First-principles data

| compound | space group | system | theory | result |
|---|---|---|---|---|
| Pb3Sn2SeTe4 | I4mm | - | r2SCAN | lowest optical phonon at the zone centre (negative if imaginary) -41.31 cm⁻¹ |
| ZrNiCuAl | F-43m | - | PBEsol | lowest optical phonon at the zone centre (negative if imaginary) 121.2 cm⁻¹; electron-phonon coupling constant λ 0.417; electrons' mean free path at 300 K 4.911 nm |
| La3Au3SbP2H3 | R3 | on the lattice of La3Au3SbAs2H3 | PBEsol | lowest optical phonon at the zone centre (negative if imaginary) 50.92 cm⁻¹ |
| SiH3I | Pmn21 | - | HSE06+D3 | lowest optical phonon at the zone centre (negative if imaginary) 24.31 cm⁻¹ |
| TiCo4Pt | F-43m | - | PBEsol | lowest optical phonon at the zone centre (negative if imaginary) 84.94 cm⁻¹ |
| Nb8AsP7 | Cmm2 | -0.8% biaxial strain in the (010) plane | r2SCAN | lowest optical phonon at the zone centre (negative if imaginary) 94.58 cm⁻¹ |
| Cs2CaCdSb2 | P-4m2 | - | PET-OMAD-S (machine-learned potential) | lowest optical phonon at the zone centre (negative if imaginary) 47.13 cm⁻¹; mean lattice thermal conductivity at 300 K 0.965 W/(m K); lattice thermal conductivity across the c axis at 300 K 1.177 W/(m K); lattice thermal conductivity along the c axis at 300 K 0.540 W/(m K); mean lattice thermal conductivity at 300 K with a single isotope of each element 0.968 W/(m K) |
| Sr2OPo | P4/nmm | +3% shear strain between [001] and [110] | r2SCAN | lowest optical phonon at the zone centre (negative if imaginary) 40.32 cm⁻¹; mean electronic relative permittivity 5.283; long-wavelength refractive index (mean over directions) 2.299 |